Calculated properties

Calculations on the neutral point defect V_In (site 3 of 4) in In₄N₃As (space group P3m1) (32-atom cell) with r²SCAN+D4 yield a theoretical electronic gap between occupied and empty levels of 0.000 eV. Calculations on the point defect Bi_Te (site 2 of 2) in Pb₄SnSe₂Te₃ (space group C2/m) (1 in 9) with GGA-PBEsol yield a theoretical electronic gap between occupied and empty levels of 0.000 eV. Calculations on the point defect Ag_Te (site 3 of 3) in alpha-arsenic telluride (space group C2/m) (1 in 18) with mBJ yield a theoretical electronic gap between occupied and empty levels of 0.000 eV. Calculations on Sn substituting for Mg in antifluorite Mg2Ge (space group Fm-3m) (1 in 32) with HSE yield a theoretical electronic gap between occupied and empty levels of 0.084 eV. Calculations on the point defect N_O (3-fold site) in LaAlGeO₅ (space group C2/c) (1 in 20) with GGA-PBEsol yield a theoretical electronic gap between occupied and empty levels of 0.760 eV. With HSE, we obtain for the point defect Cr_Cu (site 1 of 2) in Cu₃Nb₂O₈ (space group P1̄) (1 in 6) (remark: not the ground state) a theoretical electronic gap between occupied and empty levels of 0.365 eV, a M_tot per cell of 7 μ_B and a maximum spin magnetic moment on a single atom of 2.579 μ_B. Calculations on the point defect P_S in GaSF (space group Pnnm) (1 in 8) with DFT-LDA yield a theoretical electronic gap between occupied and empty levels of 0.623 eV. With PBE0, we obtain for Na₄NpO₅ (space group I4/m) a theoretical electronic gap between occupied and empty levels of 4.796 eV and a maximum spin magnetic moment on a single atom of 0.994 μ_B. Calculations on the neutral point defect Alᵢ in In₄Al₃P₇ (space group R3m) (42-atom cell) with HSE yield a theoretical electronic gap between occupied and empty levels of 0.000 eV. Calculations on the point defect Ta_Ti (site 1 of 2) in Ti₃GeO₈ (space group P4̄m2) (1 in 12) with HSE yield a theoretical electronic gap between occupied and empty levels of 0.000 eV. With HSE, we obtain for the point defect Co_Cu in BaCuPS₄ (space group I4̄) (1 in 4) a theoretical electronic gap between occupied and empty levels of 1.958 eV, a M_tot per cell of 2 μ_B and a maximum spin magnetic moment on a single atom of 1.861 μ_B. Calculations on the neutral point defect V_In (site 1 of 6) in In₆NP₃As₂ (space group Cm) (36-atom cell) with GGA-PBEsol yield a theoretical electronic gap between occupied and empty levels of 0.000 eV. With mBEEF, we obtain for the point defect Cl_Se (site 3 of 3) in SbSe (space group P3̄m1) (1 in 24) a theoretical electronic gap between occupied and empty levels of 0.000 eV. Calculations on vanadium substituting for Zn in wurtzite zinc sulfide (1 in 24) with revM06 yield a theoretical electronic gap between occupied and empty levels of 3.887 eV, a M_tot per cell of 3 μ_B and a maximum spin magnetic moment on a single atom of 2.634 μ_B. Calculations on the point defect Cd_Li (13-fold site) in Li₂Sb (space group P31c) (1 in 36) with r²SCAN+D3(BJ) yield a theoretical electronic gap between occupied and empty levels of 0.000 eV. Calculations on the point defect Sb_Mg in MgZn₂S₂Se (space group Imm2) (1 in 9) with GW (G0W0@r²SCAN) yield a theoretical electronic gap between occupied and empty levels of 1.136 eV. With HSE, we obtain for the neutral point defect V_Ag in CaAgBi (space group Cmc2₁) (24-atom cell) a theoretical electronic gap between occupied and empty levels of 0.000 eV. With GGA-PBEsol, we obtain for La3CoGaS7 (space group P63) a theoretical electronic gap between occupied and empty levels of 0.000 eV. With HSE, we obtain for the point defect Cu_Mg in ordered Mg₀.₅Hg₀.₅O (space group R3̄m) (1 in 13) a theoretical electronic gap between occupied and empty levels of 2.293 eV, a M_tot per cell of 1 μ_B and a maximum spin magnetic moment on a single atom of 0.793 μ_B. Calculations on the point defect Sb_Te in ordered HgS₀.₅Te₀.₅ (space group P4̄m2) (1 in 8) with vdW-DF3-opt2 yield a theoretical electronic gap between occupied and empty levels of 0.000 eV. With EV93, we obtain for Cs₁₂Pt₆CP₁₁ (space group P1) a theoretical electronic gap between occupied and empty levels of 0.294 eV. Calculations on Te substituting for Sb in CsSnSb (space group P63mc) (1 in 8) with LAK (remark: doubtful: the moment doesn't fit the electron count, so bands are partly filled on this k-mesh) yield a theoretical electronic gap between occupied and empty levels of 0.000 eV. With r²SCAN, we obtain for a neutral C vacancy (site 3 of 3) in GeSi2C3 (space group Cm) (54-atom cell) a theoretical electronic gap between occupied and empty levels of 0.115 eV. With MS1, we obtain for the neutral point defect V_In (site 4 of 4) in ordered In₀.₈Ga₀.₂As (space group Cm) (30-atom cell) a theoretical electronic gap between occupied and empty levels of 0.000 eV.